## rearranged form of fluorinated monoclinic ZrO2(-111), with F, after replacing 1.5 O per nm² by 2 F each, reaction O(surface) + F2(g) → 2 F(surface) + 1/2 O2(g), 1.33 nm² cell
RPBE//r2SCAN+rVV10 results
remark: not checked against measurements; a rebuilt layer, which a real surface needn't reach
mean energy of reaction for building up this coverage from zero: -4.39 eV

## monoclinic hafnium oxide, Fe-for-Hf substitution, charge -1, spin 5/2, about C1 symmetry, nucleus: Hf with 7 O at 2.02 to 2.26 Å, 3.81 Å from the atom with the most spin
DD-PBE0 on HSE06 geometries results
remark: hardly checked against measurements for such a metal; the isotropic part lacks core polarization
isotropic component of the ¹⁷⁷Hf hyperfine tensor: 4.68 MHz
axial hyperfine constant b of hafnium-177 with A∥ = a + 2b: 0.34 MHz

## interstitial O at the Σ3 (112)[1-10] symmetric tilt grain boundary in fluorite CoSi2, solute concentration per unit boundary area: 0.96 nm⁻²
PBEsol + Landauer transport results
remark: the same calculation in r2SCAN missed its lab check on pure metals' clean boundaries; may not be converged
ΔγGB (specific resistance change from the clean GB): 0.19 fΩ m²
resistance-area product: 1.79 fΩ m²
1 − T̄ (T̄ = mean electron transmission probability): 59.4 %
conductance per area from the Landauer formula: 0.3317 ×10¹⁵ S/m²

## gas-phase ligand exchange Cu(Me-amd) + Al(CH3)3 → Cu(CH3) + Al(Me-amd)(CH3)2, Me-amd: N,N'-dimethylacetamidinate
ωB97M-V//ωB97X-D3(BJ) results
ratio of the Eckart tunneling-corrected to the uncorrected rate constant for the highest TS at 100 °C: 1
ratio of the Eckart tunneling-corrected to the uncorrected rate constant for the highest TS at 200 °C: 1
ratio of the Eckart tunneling-corrected to the uncorrected rate constant for the highest TS at 300 °C: 1
ratio of the Eckart tunneling-corrected to the uncorrected rate constant for the highest TS at 400 °C: 1

## a-Si₃N₄ with 4.3 NH₂/nm² and 4.3 NH/nm², reaction [C2H3O2]* + HfCl4 → Cl* + [C2H3O2]HfCl3 at a full inhibitor layer of acetic acid (bound by AcOH + NH2* → C2H3O2* + NH3; 4.3 per nm²), 1.16 nm² supercell, gas pressure 10 Pa
transition-state theory on rev-vdW-DF2//r2SCAN+rVV10 results
remark: not checked against measurements; its edge-sharing tetrahedra may be unusually reactive; one patch of a glass that a learned potential made; the slab has a lower form; with estimated vibrations
log10 of the surface reaction rate constant relative to the adsorbed state, k in s⁻¹, T = 250 °C: -13.2

## amorphous InGaZnO4 of low density (4.75 g/cm³), In atom (bonded to 5 O; 3.84 Å from the defect) at an O vacancy (charge 0; the missing O was bonded to 2 In and 1 Ga; nearest metals Ga at 1.9 Å, In at 1.9 Å, In at 2.4 Å, Zn at 3.3 Å and Zn at 3.4 Å)
r2SCAN results
remark: not checked against measurements; a learned potential made the glass; the structure isn't a minimum in HSE06; with the core hole its sign may differ
initial-state In 1s core-level binding energy shift relative to the In average in the defect-free film: 0.31 eV
initial-state In 1s core-level binding energy shift relative to the same atom in the defect-free structure: 0.33 eV

## amorphous indium gallium oxide with an atomic In:Ga ratio of 1:2, Ga atom (neighbours O at 1.92, 1.96, 1.98, 2.00, 2.00 and 2.05 Å; nearest metal Ga at 2.86 Å; 4.53 Å from the defect) at an O vacancy (charge +1; the missing O was bonded to 2 In and 1 Ga; nearest metals Ga at 1.9 Å, In at 2.1 Å, In at 2.7 Å, Ga at 3.5 Å and Ga at 3.5 Å)
LAK on r2SCAN geometries results
remark: not checked against measurements; a learned potential made the glass; the isotropic part lacks core polarization; this form is never the stable one in HSE06
⁶⁹Ga Fermi-contact hyperfine constant: 26.4 MHz
⁶⁹Ga principal hyperfine coupling (smallest in magnitude): 25.4 MHz
principal ⁶⁹Ga hyperfine coupling constant of intermediate magnitude: 25.6 MHz
largest-magnitude ⁶⁹Ga A-tensor principal component: 28.1 MHz

## fragmentation of adsorbed SiCl₃CH₃ into CH₃ and SiCl₃ adspecies on Si-terminated NiSi₂(111)
RPBE//rev-vdW-DF2 results
apparent activation barrier, referenced to the gas-phase reactant: 1.86 eV

## clean Si(001)-2x1, reaction SiH3CH3(g) → SiH2CH3* + H* (dissociative adsorption; SiH2CH3 goes to the Ge atom and H to the Si atom) at the two atoms of one dimer (bare Si and bare Ge), 2.36 nm² surface cell
r2SCAN+rVV10 results
d(Si–Ge) at the TS (bond formed): 2.77 Å
d(H–Si) at the TS (bond formed): 1.57 Å
transition-state interatomic distance of the Si–H bond broken in the reaction: 1.83 Å
lower bound on the magnitude of the imaginary frequency at the transition state: 205 cm⁻¹

## gas-phase reaction GeCl3(NMe2) → GeCl2(NMe2) + Cl
r2SCAN-D4//PBE0-D3(BJ) results
bond dissociation enthalpy, ΔH_298: 350.2 kJ mol⁻¹

## Si(110) with adsorbed H covering the rest of the surface, band of the antisymmetric C-H stretch of CH3 bonded to Si (2 modes per cell) at the reacting site after the step SiH3CH3(g) → SiH2CH3* + H* (at two bonded surface atoms (bare Si and bare Si)), cell area 1.3 nm²
PBEsol results
remark: the product may have lower forms
intensity-weighted centroid of the harmonic frequencies: 3044 cm⁻¹

## AlSb (aluminum antimonide) (F4̄3m, cubic), Sn_Al at the ISF on the (111) plane, q = +1
PBEsol on rescaled r2SCAN geometries (VASP) results
remark: not checked against measurements; uncertain by about 0.005 eV from the potential step across the fault
dopant segregation energy at the site closest to the fault plane, taken from the side of the polar fault with the lower dopant energy, negative values meaning segregation is favored: -0.004 eV
dopant segregation energy at the most favorable site near the fault, taken from the side of the polar fault with the lower dopant energy, negative values meaning segregation is favored: -0.008 eV

## V(NEtMe)4 adsorbed on hydroxylated α-Al2O3(0001), with 15.3 bridging OH per nm², coverage 0.73 per nm², intact
r2SCAN+rVV10 results
E_def,surf: 0.01 eV
deformation energy of the adsorbate: 0.07 eV
interaction energy of the strained adsorbate and surface in the distortion/interaction analysis: -1.04 eV
Ec^nl contribution to E_ads: -0.70 eV

## gaseous SiH3O⁻, singlet, anion of: siloxy radical
ωB97X-D3(BJ) results
R_Si–H: 1.528 Å
r(Si-O): 1.566 Å

## AlMe2Cl adsorbed on bare diamond(100), with symmetric dimers (2×1), coverage 0.99 per nm², reacted: split into AlCH2Cl (on C), CH3 (on C) and H (on C), 1 Al-C and 1 C-H bonds opened
RPBE-D3//r2SCAN+rVV10 results
remark: the same calculation in r2SCAN+rVV10 missed its lab check; counts from the monomer, though the vapour can be largely dimers; other products may be lower
adsorption energy of the reacted state relative to the gas-phase molecule (negative if exothermic): -6.33 eV

## monoclinic gallium oxide, Ga vacancy, Ga site surrounded by 4 O atoms averaging 1.84 Å away, m_tot(q = -2) = 1 μB, m_tot(q = -3) = 0 μB, q = -3 not in its ground-state configuration
HSE06 + one-dimensional multiphonon theory results
remark: one charge is never the lowest (negative U); an unsure charge correction; the host also self-traps holes; from an extrapolated curve; other routes probably dominate; near or past the s-wave limit, so it only shows fast capture; such values missed their lab check badly, and real capture can be far faster
direct multiphonon hole capture cross-section at 300 K, charge state -3: 9.7e-16 cm²
direct multiphonon hole capture cross-section at 150 K, charge state -3: 6e-16 cm²
direct multiphonon hole capture cross-section at 450 K, charge state -3: 2.2e-15 cm²
hole trapping coefficient at 300 K via direct multiphonon emission, trap charge state -3 prior to capture: 5.9e-09 cm³/s
apparent activation energy Eσ for hole capture at charge -3, from the cross-section near 300 K: 0.04 eV

## bare Ru(0001) compared with β-Si₃N₄(0001) terminated by 6.0 OH and 6.0 NH groups per nm², initial uptake of tricarbonyl(trimethylenemethane)ruthenium after the inhibitor acetylacetone (enol) (100 Pa; a full layer wherever it stays), at 10 Pa precursor
transition-state theory on rev-vdW-DF2//r2SCAN+rVV10 (no better than guessing on published processes) results
remark: this method missed its lab check on sticking probabilities; first steps on ideal surfaces, not a film's selectivity; the limits are for a further step that takes 1 s or no time; the slab has a lower form; this approach missed its lab check on selectivity; uptake on Ru(0001) is rough; uptake on hydroxylated Si3N4 may be too low
lower limit of log10 of the uptake rate on Ru(0001) over that on hydroxylated Si₃N₄ at 250 °C: 2.8
lower limit of log10 of the uptake rate on Ru(0001) over that on hydroxylated Si₃N₄ at 350 °C: 2.3
upper limit of log10 of the uptake rate on Ru(0001) over that on hydroxylated Si₃N₄ at 250 °C: 5.2
upper limit of log10 of the uptake rate on Ru(0001) over that on hydroxylated Si₃N₄ at 350 °C: 5.3

## gas-phase reaction ReCp(C2Me2)(CO)2 → ReCp(CO)2 + butyne, C2Me2: 2-butyne, butyne: 2-butyne
a collision-limit estimate on PBE0-D3(BJ) results
remark: not checked against measurements
log10(k∞,max/s⁻¹) at 200 °C: -4.9
log10(k∞,max/s⁻¹) at 300 °C: -0.8
log10(k∞,max/s⁻¹) at 400 °C: 2.1

## amorphous multicomponent oxide with In, Ga and Zn cations in a mole ratio of 1:3:2, O atom (bonded to 3 Ga; 3.09 Å from the defect) at an O vacancy (charge +2; the missing O was bonded to 1 In, 1 Ga and 1 Zn; nearest metals In at 2.2 Å, Ga at 2.5 Å, Zn at 2.7 Å, Zn at 3.0 Å and Ga at 3.8 Å)
r2SCAN results
remark: not checked against measurements; a learned potential made the glass; includes a lasting rearrangement of the glass; without the cell's charged background, about 0.2 eV higher per unit of positive charge; with the core hole its sign may differ
initial-state O 1s core-level binding energy shift relative to the O average in the defect-free film: 0.67 eV
initial-state O 1s core-level binding energy shift relative to the same atom in the defect-free structure: 0.17 eV

## gas-phase negative ion formation via e⁻ + SiOF₂ → SiOF + F⁻
B2GP-PLYP-D3(BJ)//ωB97X-D3(BJ) results
remark: not checked against measurements
thermodynamic threshold energy at 0 K: 2.77 eV

## MoF₃* on Mo(110)
detailed balance with unit sticking on r2SCAN+rVV10//rev-vdW-DF2 results
remark: the same calculation in rev-vdW-DF2 missed its lab check on binding energies; some starts fell apart, so it may be short-lived
log10 of the desorption rate constant in s⁻¹ at 200 °C: -26.2
log10 of the desorption rate constant in s⁻¹ at 300 °C: -18.5
log10 of the desorption rate constant in s⁻¹ at 400 °C: -13.1

## B-substituted Al₀.₇₅Sc₀.₂₅N in the rocksalt structure (B cation-site fraction 12.5%), zero pressure, one Al₃₀Sc₁₂B₆N₄₈ SQS
r2SCAN+rVV10 results
remark: not checked against measurements
cell parameter a: 4.189 Å

## amorphous multicomponent oxide with In, Ga and Zn cations in a mole ratio of 2:1:1, O atom (bonded to 2 In and 1 Zn; 3.14 Å from the defect) at an O vacancy (charge 0; the missing O was bonded to 2 Ga and 1 Zn; nearest metals Ga at 1.4 Å, Ga at 1.5 Å, Zn at 2.1 Å, Ga at 2.8 Å and Ga at 3.7 Å)
LAK on r2SCAN geometries results
remark: such values missed their lab check; a learned potential made the glass
oxygen-17 quadrupolar coupling C_Q: 4.26 MHz

## isolated Zn atom on substrate-free 1H-MoS₂ single layer with a same-side S vacancy pair on nearest-neighbour sites of the upper face, TS for passing through the sheet
r2SCAN+rVV10 results
atom height above the monolayer mid-plane: -0.81 Å
Bader charge on the Zn atom: 0.37 e
Zn magnetic moment (Hirshfeld): 0.00 Bohr magnetons
total magnetic moment: 0 Bohr magnetons
minimum Zn–S separation: 2.12 Å
minimum Zn–Mo separation: 2.40 Å